formula	space group	theory	result
NaLiMgO2	P3m1	DFT-r2SCAN	electron effective mass in the ab plane 0.43 m_0; electron effective mass along c 0.39 m_0
In(HF₂)F₂	C2/c	r2SCAN+rVV10	electron effective mass along a direction 19° from [100] 0.48 m_0; electron m* at 19° relative to the a–b plane normal 0.60 m_0; electron m* (∥ b) 0.63 m_0
BaLaSi4N7	P63mc	DFT-r2SCAN	electron effective mass in the ab plane 0.43 m_0; electron effective mass along c 0.54 m_0
La₂TiVS₆	P2₁/c	DFT-r2SCAN	electron m* (∥ b) 0.97 m_0; electron effective mass along a direction 17° from [100] 2.8 m_0; electron m* at 17° relative to the a–b plane normal 6.2 m_0
Cs₄KH₃F₂	Immm	r2SCAN+rVV10	effective electron mass in the a direction 0.46 m_0; electron m* (∥ b) 0.96 m_0; electron effective mass along c 1.9 m_0
RbCaTaS4	P21/m	r2SCAN+rVV10	electron m* (∥ b) 0.71 m_0; electron effective mass in a direction tilted 20 degrees from the c axis 2.0 m_0; conduction-band effective mass 20° off the bc-plane normal 4.4 m_0
MgGaCrS4	Imma	DFT-r2SCAN	electron effective mass along c 0.38 m_0; electron m* (∥ b) 0.45 m_0; effective electron mass in the a direction 0.52 m_0
scotlandite (PbSO₃)	-	DFT-r2SCAN	electron m* at 19° relative to the a–b plane normal 0.55 m_0; electron m* (∥ b) 0.67 m_0; electron effective mass along a direction 19° from [100] 1.6 m_0